Relaxed structures from a DFT study of these cases:
- (cyclopentadienyl)indium adsorbed on a full inhibitor layer of (dimethylamino)trimethylsilane (bound by SiMe3(NMe2) → SiC5H14N* + ½ H2; 2.0 per nm²) on bare Mo(110)
- the reaction InCp → C5H4In* + H* (by C-H scission; InCp = (cyclopentadienyl)indium) at a full inhibitor layer of (dimethylamino)trimethylsilane (bound by SiMe3(NMe2) → SiC5H14N* + ½ H2; 2.0 per nm²) on bare Mo(110)
- the reaction InCp → In* + C5H5* (InCp = (cyclopentadienyl)indium) at a full inhibitor layer of (dimethylamino)trimethylsilane (bound by SiMe3(NMe2) → SiC5H14N* + ½ H2; 2.0 per nm²) on bare Mo(110)
- the reaction [C5H14NSi]* + InCp → C5H5* + [C5H14NSi]In* (InCp = (cyclopentadienyl)indium) at a full inhibitor layer of (dimethylamino)trimethylsilane (bound by SiMe3(NMe2) → SiC5H14N* + ½ H2; 2.0 per nm²) on bare Mo(110)
- (cyclopentadienyl)indium adsorbed on a full inhibitor layer of (dimethylamino)trimethylsilane (bound by SiMe3(NMe2) → SiC5H14N* + ½ H2; 2.0 per nm²), less one molecule per cell, on bare Mo(110)
- the reaction InCp → In* + C5H5* (InCp = (cyclopentadienyl)indium) at a full inhibitor layer of (dimethylamino)trimethylsilane (bound by SiMe3(NMe2) → SiC5H14N* + ½ H2; 2.0 per nm²), less one molecule per cell, on bare Mo(110)

They can include metastable forms and reference structures, such as a clean host or a free molecule. Learned potentials proposed many of the starting structures, and made any amorphous part.

A slab (C20H47InMo88N3Si3), relaxed in r2SCAN+rVV10 with the first 44 atoms held:
162
Lattice="12.9631 0 0 -6.1003 11.8623 0 0 0 27.5" pbc="T T F"
Mo 6.482 0 6
Mo 9.15 0.539 6
Mo 11.819 1.078 6
Mo 1.525 1.618 6
Mo 4.194 2.157 6
Mo 6.863 2.696 6
Mo 9.532 3.235 6
Mo -0.762 3.774 6
Mo 1.906 4.314 6
Mo 4.575 4.853 6
Mo 7.244 5.392 6
Mo -3.05 5.931 6
Mo -0.381 6.47 6
Mo 2.288 7.01 6
Mo 4.957 7.549 6
Mo 7.625 8.088 6
Mo -2.669 8.627 6
Mo 0 9.166 6
Mo 2.669 9.706 6
Mo 5.338 10.245 6
Mo -4.957 10.784 6
Mo -2.288 11.323 6
Mo 0 0 8.223
Mo 2.669 0.539 8.223
Mo 5.338 1.078 8.223
Mo 8.007 1.618 8.223
Mo 10.676 2.157 8.223
Mo 0.381 2.696 8.223
Mo 3.05 3.235 8.223
Mo 5.719 3.774 8.223
Mo 8.388 4.314 8.223
Mo -1.906 4.853 8.223
Mo 0.763 5.392 8.223
Mo 3.431 5.931 8.223
Mo 6.1 6.47 8.223
Mo 8.769 7.01 8.223
Mo -1.525 7.549 8.223
Mo 1.144 8.088 8.223
Mo 3.813 8.627 8.223
Mo 6.482 9.166 8.223
Mo -3.813 9.706 8.223
Mo -1.144 10.245 8.223
Mo 1.525 10.784 8.223
Mo 4.194 11.323 8.223
Mo 9.539 3.222 10.444
Mo -0.759 3.76 10.429
Mo 4.567 4.87 10.436
Mo -0.386 6.468 10.449
Mo 4.96 7.566 10.44
Mo 7.614 8.11 10.434
Mo 0.01 9.16 10.448
Mo 6.475 0.002 10.465
Mo 9.141 0.521 10.47
Mo 11.804 1.054 10.465
Mo 1.52 1.595 10.462
Mo 4.198 2.175 10.465
Mo 6.853 2.69 10.471
Mo 1.903 4.309 10.459
Mo 7.25 5.412 10.46
Mo 9.909 5.935 10.454
Mo 2.288 7.023 10.463
Mo -2.685 8.617 10.467
Mo 2.673 9.717 10.474
Mo 5.346 10.25 10.496
Mo -4.958 10.786 10.474
Mo -2.276 11.333 10.461
Mo 0.327 2.687 12.536
Mo 2.675 0.521 12.585
Mo 7.978 1.663 12.612
Mo 10.642 2.194 12.607
Mo 3.01 3.278 12.611
Mo 8.36 4.29 12.602
Mo -1.975 4.865 12.578
Mo 0.793 5.368 12.614
Mo 3.454 5.942 12.561
Mo 6.195 6.463 12.559
Mo -1.481 7.565 12.629
Mo 1.126 8.043 12.588
Mo 3.847 8.555 12.646
Mo 6.541 9.178 12.599
Mo -3.8 9.672 12.594
Mo -1.143 10.191 12.623
Mo 5.34 1.097 12.682
Mo 5.677 3.807 12.661
Mo 8.851 7.002 12.676
Mo 1.598 10.7 12.693
Mo 4.187 11.366 12.653
Mo -0.02 0.052 12.779
H 6.815 4.954 13.701
C 1.144 3.596 14.398
C -2.612 6.47 14.367
H 7.635 2.135 14.543
C 5.484 2.686 14.463
H -2.17 5.424 14.537
H -1.706 7.132 14.611
C 2.775 10.946 14.643
H 2.664 1.152 14.689
C 6.571 1.753 14.707
H 2.223 3.523 14.694
H 0.842 4.626 14.744
H 3.899 11.171 14.67
H 6.077 8.161 14.809
H 4.583 6.277 15.008
N 3.981 8.304 15.028
In -0.577 11.145 15.044
H -3.812 11.27 15.024
H 10.829 1.91 15.148
H 2.822 6.533 15.117
N 0.63 0.706 15.168
H 0.75 7.957 15.183
H 5.462 9.78 15.193
H 2.398 11.818 15.191
C 2.066 0.442 15.305
C 5.334 8.724 15.41
C 3.797 6.904 15.453
Si 0.277 2.433 15.6
H 8.174 8.583 15.625
C 4.71 2.716 15.677
H 11.035 3.579 15.667
H 6.85 6.506 15.67
Si 2.765 9.438 15.735
C 11.393 2.563 15.831
H 3.835 3.337 15.829
H 7.121 10.646 15.919
H 6.484 4.824 16.025
H 5.722 11.747 15.978
C 6.383 1.189 16.075
Si -3.348 6.622 16.124
C 1.224 8.427 16.055
C 6.801 11.67 16.112
H -3.194 9.069 16.177
H 2.439 0.602 16.327
C 7.011 5.71 16.396
C -4.006 8.354 16.352
N 8.426 5.454 16.546
H 3.862 6.795 16.546
H 5.551 8.531 16.47
H 0.458 9.053 16.523
C 5.256 1.888 16.63
H 7.219 0.86 16.686
H 8.361 3.354 16.76
H 1.475 7.637 16.77
H 11.122 2.269 16.852
H -1.329 5.457 17.067
H -1.172 7.206 17.122
H 0.189 0.045 17.156
H 2.123 2.713 17.295
C 1.032 2.769 17.294
C 8.677 4.251 17.311
C -1.876 6.382 17.268
H 6.547 6.007 17.353
H 8.571 8.506 17.365
H 9.734 4.149 17.549
C 3.336 9.919 17.467
H 4.231 10.544 17.465
H 4.877 1.731 17.634
H 0.764 3.793 17.576
H 2.538 10.495 17.947
H 0.654 2.112 18.08
H 3.529 9.05 18.102
H 8.118 4.268 18.259
H -2.175 6.375 18.319

A slab (C20H47InMo88N3Si3), relaxed in r2SCAN+rVV10 with the first 44 atoms held:
162
Lattice="12.9631 0 0 -6.1003 11.8623 0 0 0 27.5" pbc="T T F"
Mo 6.482 0 6
Mo 9.15 0.539 6
Mo 11.819 1.078 6
Mo 1.525 1.618 6
Mo 4.194 2.157 6
Mo 6.863 2.696 6
Mo 9.532 3.235 6
Mo -0.762 3.774 6
Mo 1.906 4.314 6
Mo 4.575 4.853 6
Mo 7.244 5.392 6
Mo -3.05 5.931 6
Mo -0.381 6.47 6
Mo 2.288 7.01 6
Mo 4.957 7.549 6
Mo 7.625 8.088 6
Mo -2.669 8.627 6
Mo 0 9.166 6
Mo 2.669 9.706 6
Mo 5.338 10.245 6
Mo -4.957 10.784 6
Mo -2.288 11.323 6
Mo 0 0 8.223
Mo 2.669 0.539 8.223
Mo 5.338 1.078 8.223
Mo 8.007 1.618 8.223
Mo 10.676 2.157 8.223
Mo 0.381 2.696 8.223
Mo 3.05 3.235 8.223
Mo 5.719 3.774 8.223
Mo 8.388 4.314 8.223
Mo -1.906 4.853 8.223
Mo 0.763 5.392 8.223
Mo 3.431 5.931 8.223
Mo 6.1 6.47 8.223
Mo 8.769 7.01 8.223
Mo -1.525 7.549 8.223
Mo 1.144 8.088 8.223
Mo 3.813 8.627 8.223
Mo 6.482 9.166 8.223
Mo -3.813 9.706 8.223
Mo -1.144 10.245 8.223
Mo 1.525 10.784 8.223
Mo 4.194 11.323 8.223
Mo 9.146 0.505 10.45
Mo 4.209 2.165 10.448
Mo -0.761 3.768 10.436
Mo 1.898 4.314 10.443
Mo 4.55 4.886 10.418
Mo 7.616 8.103 10.44
Mo 6.474 0.008 10.468
Mo 11.806 1.058 10.466
Mo 1.522 1.602 10.464
Mo 6.869 2.695 10.455
Mo 9.533 3.213 10.456
Mo 7.239 5.406 10.481
Mo 9.903 5.931 10.462
Mo -0.383 6.474 10.453
Mo 2.277 7.035 10.462
Mo 4.967 7.559 10.455
Mo -2.683 8.615 10.469
Mo 0.01 9.167 10.455
Mo 2.675 9.715 10.475
Mo 5.35 10.245 10.497
Mo -4.962 10.787 10.473
Mo -2.286 11.322 10.45
Mo 2.686 0.524 12.582
Mo 5.309 1.125 12.608
Mo 7.961 1.666 12.635
Mo 10.682 2.184 12.59
Mo 0.332 2.692 12.555
Mo 3.005 3.255 12.605
Mo 8.429 4.288 12.638
Mo -1.973 4.857 12.599
Mo 0.818 5.365 12.609
Mo 3.465 5.951 12.562
Mo 6.185 6.456 12.576
Mo -1.48 7.563 12.615
Mo 1.137 8.058 12.597
Mo 6.528 9.189 12.598
Mo -3.802 9.671 12.588
Mo -1.132 10.204 12.618
Mo 4.175 11.388 12.641
Mo 5.608 3.79 12.65
Mo 8.826 6.979 12.692
Mo 3.832 8.561 12.674
Mo 1.582 10.752 12.706
Mo -0.013 0.049 12.772
H 5.084 5.35 13.696
C 6.285 2.545 14.252
C 1.254 3.632 14.365
C -2.601 6.518 14.393
C 7.716 2.9 14.506
H 7.976 4.035 14.509
H 2.352 3.54 14.641
H -2.206 5.462 14.579
H -1.662 7.151 14.59
C 2.766 11.044 14.63
H 2.693 1.11 14.749
H 0.993 4.678 14.704
H 3.882 11.3 14.667
H 6.077 8.175 14.929
In -0.666 11.366 15.021
N 3.986 8.402 15.089
H 5.509 9.85 15.095
H -3.877 11.255 15.067
H 8.464 0.047 15.175
N 0.644 0.785 15.217
H 0.786 8.042 15.188
H 10.936 2.194 15.301
H 2.865 6.609 15.283
C 2.061 0.432 15.364
H 7.065 6.239 15.359
H 4.624 6.411 15.368
C 5.348 8.829 15.437
C 5.811 1.879 15.465
Si 0.418 2.533 15.642
H 8.227 8.724 15.57
C 3.792 7.051 15.659
Si 2.762 9.559 15.745
H 4.78 2.001 15.786
C 8.023 2.412 15.848
H -1.695 3.821 15.878
H 11.777 0.042 15.969
C -1.397 2.776 15.984
H 7.043 10.765 16.015
C 1.216 8.56 16.056
H -3.13 9.258 16.066
Si -3.259 6.807 16.154
C 6.745 11.803 16.157
H 8.97 2.566 16.342
C -3.932 8.546 16.29
H 2.429 0.548 16.396
C 6.913 1.842 16.404
H 6.626 4.851 16.355
C 7.159 5.81 16.363
H 0.43 9.217 16.439
H 5.543 8.766 16.518
N 8.56 5.616 16.688
H 3.756 7.085 16.758
H 1.429 7.81 16.824
H 11.337 2.459 17.008
H -1.047 7.453 17
H 6.65 6.478 17.08
H 0.09 0.205 17.204
H 2.4 2.838 17.161
H -1.263 5.721 17.223
C 1.313 2.854 17.267
C -1.77 6.688 17.288
H -4.301 8.749 17.301
H 6.859 1.411 17.398
C 3.308 10.097 17.466
H 4.209 10.715 17.453
H 1.039 3.861 17.598
H 2.507 10.704 17.9
H 8.086 4.087 18.031
C 8.711 4.984 17.989
H 1.037 2.167 18.071
H 3.48 9.256 18.144
H 9.744 4.681 18.16
H -2.037 6.858 18.334
H 8.404 5.64 18.82

A slab (C15H42Mo88N3Si3), relaxed in r2SCAN+rVV10 with the first 44 atoms held:
151
Lattice="12.9631 0 0 -6.1003 11.8623 0 0 0 25" pbc="T T F"
Mo 6.482 0 6
Mo 9.15 0.539 6
Mo 11.819 1.078 6
Mo 1.525 1.618 6
Mo 4.194 2.157 6
Mo 6.863 2.696 6
Mo 9.532 3.235 6
Mo -0.762 3.774 6
Mo 1.906 4.314 6
Mo 4.575 4.853 6
Mo 7.244 5.392 6
Mo -3.05 5.931 6
Mo -0.381 6.47 6
Mo 2.288 7.01 6
Mo 4.957 7.549 6
Mo 7.625 8.088 6
Mo -2.669 8.627 6
Mo 0 9.166 6
Mo 2.669 9.706 6
Mo 5.338 10.245 6
Mo -4.957 10.784 6
Mo -2.288 11.323 6
Mo 0 0 8.223
Mo 2.669 0.539 8.223
Mo 5.338 1.078 8.223
Mo 8.007 1.618 8.223
Mo 10.676 2.157 8.223
Mo 0.381 2.696 8.223
Mo 3.05 3.235 8.223
Mo 5.719 3.774 8.223
Mo 8.388 4.314 8.223
Mo -1.906 4.853 8.223
Mo 0.763 5.392 8.223
Mo 3.431 5.931 8.223
Mo 6.1 6.47 8.223
Mo 8.769 7.01 8.223
Mo -1.525 7.549 8.223
Mo 1.144 8.088 8.223
Mo 3.813 8.627 8.223
Mo 6.482 9.166 8.223
Mo -3.813 9.706 8.223
Mo -1.144 10.245 8.223
Mo 1.525 10.784 8.223
Mo 4.194 11.323 8.223
Mo 4.208 2.155 10.439
Mo -0.756 3.763 10.429
Mo 1.902 4.317 10.449
Mo 4.964 7.546 10.448
Mo 7.602 8.103 10.437
Mo 6.49 0.003 10.455
Mo 9.144 0.541 10.466
Mo 11.809 1.064 10.455
Mo 1.529 1.605 10.462
Mo 6.878 2.715 10.476
Mo 9.532 3.232 10.468
Mo 4.57 4.85 10.456
Mo 7.249 5.395 10.481
Mo 9.895 5.918 10.466
Mo -0.393 6.466 10.459
Mo 2.29 7.026 10.464
Mo -2.685 8.615 10.466
Mo -0.006 9.169 10.455
Mo 2.684 9.713 10.474
Mo 5.348 10.245 10.485
Mo -4.959 10.789 10.466
Mo -2.279 11.315 10.454
Mo 0.36 2.682 12.544
Mo 2.709 0.527 12.551
Mo 5.331 1.084 12.583
Mo 8.036 1.613 12.621
Mo 10.687 2.223 12.608
Mo 3.031 3.288 12.628
Mo 5.667 3.765 12.585
Mo -1.973 4.848 12.568
Mo 0.803 5.376 12.617
Mo 3.455 5.978 12.557
Mo 6.114 6.486 12.581
Mo 8.808 6.986 12.614
Mo -1.5 7.586 12.648
Mo 1.122 8.074 12.573
Mo 6.511 9.176 12.559
Mo -3.811 9.672 12.58
Mo -1.134 10.228 12.577
Mo 1.522 10.759 12.631
Mo 4.225 11.396 12.612
Mo 3.755 8.62 12.743
Mo 0.005 0.042 12.778
Mo 8.272 4.277 12.793
C -2.63 6.374 14.327
C 1.303 3.526 14.39
C 2.639 11.526 14.435
H -2.049 5.391 14.501
H 2.41 3.499 14.646
H 3.773 11.651 14.571
H 2.885 0.944 14.731
H 0.981 4.537 14.765
H -1.905 7.128 14.754
H 8.368 0.605 14.894
H -3.677 11.078 14.984
N 0.814 0.587 15.149
H 6.292 5.965 15.085
H 5.952 4.23 15.232
N 8.014 4.718 15.236
N 3.417 8.713 15.197
C 2.235 0.245 15.306
H 11.104 1.893 15.321
H 1.827 7.301 15.335
H 0.178 8.987 15.31
H 3.452 6.615 15.417
H 5.349 7.934 15.423
H 7.534 8.049 15.352
H 5.277 9.69 15.378
Si 0.564 2.32 15.626
H 7.62 2.693 15.613
C 6.612 5.038 15.571
H 9.329 3.129 15.72
Si 9.093 6.116 15.692
C 2.831 7.464 15.73
Si 2.394 10.148 15.679
H -1.524 3.563 15.752
C 4.78 8.801 15.759
H 7.159 10.515 15.768
H 5.85 11.704 15.901
C -1.25 2.531 15.971
C 8.323 3.46 15.953
C 6.918 11.546 16.035
C 0.639 9.633 16.06
H 0.03 10.543 16.103
C 8.156 7.663 16.159
H 2.576 0.343 16.346
H -4.047 8.424 16.372
H 6.477 5.155 16.659
H 2.796 7.483 16.831
H 4.772 8.817 16.858
H 11.463 2.309 17.014
H 8.216 3.578 17.04
H 0.593 9.144 17.039
H 2.552 2.619 17.134
H 7.558 7.523 17.064
H -5.784 11.7 17.094
H -2.367 4.762 17.228
C 1.467 2.595 17.256
C 9.989 5.664 17.283
C 3.045 10.78 17.333
H 4.049 11.206 17.272
H -2.311 6.496 17.54
H 1.164 3.575 17.64
H 2.373 11.574 17.673
H 1.222 1.857 18.024
H 9.285 5.543 18.112
H 3.051 10.008 18.108

A slab (C15H33InMo88N2Si2), relaxed in r2SCAN+rVV10 with the first 44 atoms held:
141
Lattice="12.9631 0 0 -6.1003 11.8623 0 0 0 25" pbc="T T F"
Mo 6.482 0 6
Mo 9.15 0.539 6
Mo 11.819 1.078 6
Mo 1.525 1.618 6
Mo 4.194 2.157 6
Mo 6.863 2.696 6
Mo 9.532 3.235 6
Mo -0.762 3.774 6
Mo 1.906 4.314 6
Mo 4.575 4.853 6
Mo 7.244 5.392 6
Mo -3.05 5.931 6
Mo -0.381 6.47 6
Mo 2.288 7.01 6
Mo 4.957 7.549 6
Mo 7.625 8.088 6
Mo -2.669 8.627 6
Mo 0 9.166 6
Mo 2.669 9.706 6
Mo 5.338 10.245 6
Mo -4.957 10.784 6
Mo -2.288 11.323 6
Mo 0 0 8.223
Mo 2.669 0.539 8.223
Mo 5.338 1.078 8.223
Mo 8.007 1.618 8.223
Mo 10.676 2.157 8.223
Mo 0.381 2.696 8.223
Mo 3.05 3.235 8.223
Mo 5.719 3.774 8.223
Mo 8.388 4.314 8.223
Mo -1.906 4.853 8.223
Mo 0.763 5.392 8.223
Mo 3.431 5.931 8.223
Mo 6.1 6.47 8.223
Mo 8.769 7.01 8.223
Mo -1.525 7.549 8.223
Mo 1.144 8.088 8.223
Mo 3.813 8.627 8.223
Mo 6.482 9.166 8.223
Mo -3.813 9.706 8.223
Mo -1.144 10.245 8.223
Mo 1.525 10.784 8.223
Mo 4.194 11.323 8.223
Mo 6.47 0.015 10.438
Mo -0.76 3.756 10.426
Mo 7.266 5.394 10.447
Mo 7.6 8.095 10.44
Mo 2.665 9.715 10.44
Mo 9.15 0.541 10.46
Mo 11.82 1.084 10.455
Mo 1.529 1.62 10.466
Mo 4.19 2.136 10.457
Mo 6.872 2.713 10.469
Mo 9.542 3.234 10.461
Mo 1.901 4.319 10.469
Mo 4.584 4.851 10.464
Mo 9.894 5.927 10.471
Mo -0.384 6.465 10.47
Mo 2.304 7.022 10.478
Mo 4.947 7.545 10.452
Mo -2.677 8.614 10.469
Mo -0.004 9.163 10.455
Mo 5.323 10.243 10.462
Mo -4.944 10.799 10.458
Mo -2.285 11.315 10.455
Mo -0.009 0.023 12.586
Mo 5.335 1.07 12.583
Mo 8.021 1.622 12.575
Mo 10.683 2.175 12.591
Mo 3.029 3.282 12.589
Mo 5.699 3.765 12.571
Mo -1.936 4.839 12.572
Mo 0.774 5.421 12.587
Mo 6.104 6.507 12.584
Mo 8.815 6.968 12.643
Mo 1.116 8.071 12.608
Mo 6.554 9.21 12.566
Mo -3.801 9.699 12.592
Mo -1.129 10.206 12.572
Mo 1.529 10.81 12.6
Mo 4.206 11.344 12.61
Mo 2.668 0.509 12.697
Mo 0.404 2.672 12.661
Mo 3.415 5.955 12.686
Mo -1.518 7.579 12.651
Mo 3.881 8.619 12.705
Mo 8.324 4.266 12.751
C -2.609 6.359 14.346
C 4.692 7.023 14.425
C 1.555 3.198 14.538
H -1.944 5.421 14.491
H 5.787 6.65 14.498
H 2.678 3.387 14.605
H -1.94 7.133 14.812
In 2.162 9.681 14.932
H 1.161 4.102 15.038
C 4.541 8.37 15.025
H 4.849 0.285 15.065
N 2.747 0.55 15.108
H 3.712 5.095 15.093
H 5.4 9.033 15.113
H 12.494 0.194 15.171
N 8.384 4.308 15.181
C 3.733 6.178 15.16
H 4.323 1.973 15.258
H 8.722 2.22 15.279
H 10.195 3.198 15.32
H -2.819 10.379 15.302
H -4.567 10.681 15.32
H 6.606 3.202 15.411
H 6.373 4.959 15.418
H 7.451 7.691 15.375
C 4.106 0.942 15.546
Si 1.495 1.736 15.692
C 9.162 3.143 15.673
Si 9.154 5.882 15.695
C -3.602 11.06 15.659
C 7.026 4.155 15.753
C -0.125 0.851 15.979
H 12.052 1.6 16.115
C 3.134 6.919 16.17
C 7.935 7.195 16.217
C 3.614 8.248 16.156
H 4.223 0.835 16.632
H 9.151 3.093 16.769
H 8.51 7.954 16.758
H -3.576 11.069 16.76
H -0.063 0.256 16.896
H 7.055 4.148 16.853
H 2.414 6.527 16.878
H 7.172 6.813 16.899
H 3.664 8.871 17.042
H -1.982 4.826 17.068
C -2.798 5.53 17.242
C 2.022 2.32 17.404
H 2.926 2.934 17.378
H -2.354 6.471 17.578
H 1.221 2.939 17.82
H 2.189 1.496 18.103
H 9.556 5.147 18.064

A slab (C15H33InMo88N2Si2), relaxed in r2SCAN+rVV10 with the first 44 atoms held:
141
Lattice="12.9631 0 0 -6.1003 11.8623 0 0 0 25" pbc="T T F"
Mo 6.482 0 6
Mo 9.15 0.539 6
Mo 11.819 1.078 6
Mo 1.525 1.618 6
Mo 4.194 2.157 6
Mo 6.863 2.696 6
Mo 9.532 3.235 6
Mo -0.762 3.774 6
Mo 1.906 4.314 6
Mo 4.575 4.853 6
Mo 7.244 5.392 6
Mo -3.05 5.931 6
Mo -0.381 6.47 6
Mo 2.288 7.01 6
Mo 4.957 7.549 6
Mo 7.625 8.088 6
Mo -2.669 8.627 6
Mo 0 9.166 6
Mo 2.669 9.706 6
Mo 5.338 10.245 6
Mo -4.957 10.784 6
Mo -2.288 11.323 6
Mo 0 0 8.223
Mo 2.669 0.539 8.223
Mo 5.338 1.078 8.223
Mo 8.007 1.618 8.223
Mo 10.676 2.157 8.223
Mo 0.381 2.696 8.223
Mo 3.05 3.235 8.223
Mo 5.719 3.774 8.223
Mo 8.388 4.314 8.223
Mo -1.906 4.853 8.223
Mo 0.763 5.392 8.223
Mo 3.431 5.931 8.223
Mo 6.1 6.47 8.223
Mo 8.769 7.01 8.223
Mo -1.525 7.549 8.223
Mo 1.144 8.088 8.223
Mo 3.813 8.627 8.223
Mo 6.482 9.166 8.223
Mo -3.813 9.706 8.223
Mo -1.144 10.245 8.223
Mo 1.525 10.784 8.223
Mo 4.194 11.323 8.223
Mo 6.469 0.016 10.439
Mo -0.758 3.756 10.426
Mo 7.266 5.395 10.447
Mo 7.6 8.096 10.44
Mo 2.665 9.715 10.44
Mo 9.149 0.542 10.46
Mo 11.819 1.084 10.454
Mo 1.53 1.621 10.465
Mo 4.19 2.134 10.457
Mo 6.872 2.714 10.468
Mo 9.542 3.235 10.461
Mo 1.901 4.32 10.468
Mo 4.585 4.851 10.463
Mo 9.894 5.928 10.472
Mo -0.383 6.466 10.471
Mo 2.303 7.022 10.477
Mo 4.948 7.545 10.452
Mo -2.676 8.614 10.469
Mo -0.004 9.163 10.453
Mo 5.322 10.243 10.462
Mo -4.943 10.799 10.458
Mo -2.286 11.314 10.455
Mo -0.004 0.026 12.584
Mo 5.335 1.069 12.58
Mo 8.022 1.625 12.575
Mo 10.685 2.176 12.591
Mo 3.031 3.282 12.584
Mo 5.702 3.768 12.57
Mo -1.937 4.838 12.57
Mo 0.778 5.418 12.589
Mo 6.106 6.508 12.583
Mo 8.817 6.969 12.645
Mo -1.515 7.58 12.649
Mo 1.118 8.072 12.608
Mo 6.554 9.211 12.567
Mo -3.799 9.699 12.592
Mo -1.129 10.207 12.575
Mo 1.528 10.808 12.599
Mo 4.207 11.345 12.61
Mo 2.662 0.509 12.704
Mo 0.401 2.67 12.662
Mo 3.417 5.957 12.683
Mo 3.88 8.619 12.705
Mo 8.322 4.266 12.754
C -2.602 6.359 14.343
C 4.69 7.022 14.423
C 1.553 3.222 14.528
H -1.935 5.42 14.485
H 5.784 6.646 14.495
H 2.678 3.403 14.591
H -1.93 7.131 14.808
In 2.161 9.683 14.934
H 1.167 4.131 15.023
C 4.54 8.369 15.023
H 4.83 0.276 15.08
N 2.732 0.569 15.116
H 3.712 5.094 15.095
H 5.401 9.029 15.112
H 12.48 0.239 15.214
N 8.387 4.313 15.186
C 3.731 6.177 15.159
H 4.325 1.973 15.253
H 8.704 2.221 15.284
H 10.187 3.184 15.318
H -2.859 10.392 15.319
H -4.602 10.716 15.347
H 6.591 3.235 15.41
H 6.39 4.996 15.44
H 7.385 7.62 15.419
C 4.096 0.948 15.552
Si 1.493 1.771 15.698
C 9.155 3.14 15.675
Si 9.171 5.879 15.699
C -3.63 11.085 15.677
C 7.029 4.176 15.761
C -0.135 0.908 16.008
H 12.05 1.668 16.128
C 3.133 6.919 16.17
C 7.963 7.194 16.237
C 3.615 8.247 16.156
H 4.208 0.853 16.641
H 8.562 8.004 16.666
H 9.148 3.09 16.772
H -3.597 11.101 16.777
H -0.077 0.335 16.94
H 7.064 4.154 16.861
H 2.411 6.528 16.877
H -1.949 4.821 17.048
H 7.285 6.837 17.017
H 3.666 8.87 17.042
C -2.767 5.519 17.235
C 2.04 2.375 17.396
H 2.947 2.982 17.352
H -2.325 6.46 17.576
H 1.247 3.004 17.811
H 2.209 1.56 18.106
H 9.594 5.126 18.059

A slab (C15H33InMo88N2Si2), relaxed in r2SCAN+rVV10 with the first 44 atoms held:
141
Lattice="12.9631 0 0 -6.1003 11.8623 0 0 0 25" pbc="T T F"
Mo 6.482 0 6
Mo 9.15 0.539 6
Mo 11.819 1.078 6
Mo 1.525 1.618 6
Mo 4.194 2.157 6
Mo 6.863 2.696 6
Mo 9.532 3.235 6
Mo -0.762 3.774 6
Mo 1.906 4.314 6
Mo 4.575 4.853 6
Mo 7.244 5.392 6
Mo -3.05 5.931 6
Mo -0.381 6.47 6
Mo 2.288 7.01 6
Mo 4.957 7.549 6
Mo 7.625 8.088 6
Mo -2.669 8.627 6
Mo 0 9.166 6
Mo 2.669 9.706 6
Mo 5.338 10.245 6
Mo -4.957 10.784 6
Mo -2.288 11.323 6
Mo 0 0 8.223
Mo 2.669 0.539 8.223
Mo 5.338 1.078 8.223
Mo 8.007 1.618 8.223
Mo 10.676 2.157 8.223
Mo 0.381 2.696 8.223
Mo 3.05 3.235 8.223
Mo 5.719 3.774 8.223
Mo 8.388 4.314 8.223
Mo -1.906 4.853 8.223
Mo 0.763 5.392 8.223
Mo 3.431 5.931 8.223
Mo 6.1 6.47 8.223
Mo 8.769 7.01 8.223
Mo -1.525 7.549 8.223
Mo 1.144 8.088 8.223
Mo 3.813 8.627 8.223
Mo 6.482 9.166 8.223
Mo -3.813 9.706 8.223
Mo -1.144 10.245 8.223
Mo 1.525 10.784 8.223
Mo 4.194 11.323 8.223
Mo 9.148 0.548 10.449
Mo -0.752 3.759 10.415
Mo 4.587 4.841 10.436
Mo 7.604 8.105 10.437
Mo 2.648 9.714 10.431
Mo 6.489 0.016 10.451
Mo 11.823 1.088 10.451
Mo 1.53 1.617 10.464
Mo 4.186 2.133 10.458
Mo 6.874 2.716 10.466
Mo 9.538 3.241 10.473
Mo 1.9 4.317 10.471
Mo 7.26 5.412 10.479
Mo 9.902 5.929 10.471
Mo -0.383 6.472 10.483
Mo 2.287 7.042 10.46
Mo 4.956 7.54 10.473
Mo -2.687 8.605 10.472
Mo -0.007 9.164 10.454
Mo 5.317 10.238 10.457
Mo -4.947 10.799 10.464
Mo -2.285 11.319 10.451
Mo 12.946 0.019 12.579
Mo 5.341 1.085 12.597
Mo 8.017 1.618 12.579
Mo 10.677 2.189 12.589
Mo 0.405 2.678 12.648
Mo 3.023 3.25 12.608
Mo 5.708 3.743 12.553
Mo -1.916 4.847 12.567
Mo 0.768 5.409 12.59
Mo 6.115 6.518 12.613
Mo 8.832 6.959 12.644
Mo 6.545 9.184 12.571
Mo -3.815 9.692 12.597
Mo -1.125 10.242 12.557
Mo 1.509 10.83 12.594
Mo 4.192 11.352 12.575
Mo 2.671 0.505 12.702
Mo 3.483 5.877 12.657
Mo -1.486 7.6 12.711
Mo 1.228 8.049 12.683
Mo 3.817 8.727 12.739
Mo 8.313 4.264 12.773
C -2.664 6.304 14.321
H -2.01 5.357 14.483
C 1.498 3.139 14.556
C 2.189 6.627 14.636
C 4.513 6.827 14.586
H 2.618 3.275 14.655
C 2.529 8.1 14.668
C 3.431 5.883 14.815
H -1.973 7.086 14.768
C 4.013 8.209 14.784
H 5.531 6.585 14.916
H 12.369 0.096 15.032
In -0.286 9.325 15.001
N 2.611 0.501 15.145
H 1.106 4.039 15.053
H 1.284 6.278 15.132
H 4.715 0.281 15.237
N 8.375 4.281 15.208
H 8.757 2.202 15.319
H 10.207 3.212 15.347
H -2.979 10.324 15.348
H -4.723 10.64 15.288
H 4.148 1.948 15.413
H 6.352 4.886 15.43
H 3.523 4.976 15.396
H 7.298 7.573 15.393
H 2.007 8.751 15.374
H 6.623 3.14 15.461
H 4.457 8.863 15.529
C 3.933 0.911 15.677
Si 1.331 1.668 15.68
C 9.178 3.136 15.706
Si 9.126 5.867 15.7
C -3.77 11.009 15.672
C -0.302 0.772 15.848
C 7.023 4.106 15.784
H 11.857 1.508 15.928
C 7.898 7.176 16.211
H 8.495 8.01 16.599
H 12.672 0.181 16.77
H 3.973 0.795 16.768
H 9.175 3.096 16.803
H -3.791 11.005 16.772
H 7.052 4.123 16.884
H 7.249 6.832 17.021
H -1.983 4.874 17.08
C -2.811 5.566 17.246
C 1.724 2.217 17.438
H 2.621 2.836 17.497
H -2.381 6.523 17.556
H 0.888 2.82 17.805
H 1.842 1.378 18.128
H 9.557 5.189 18.083
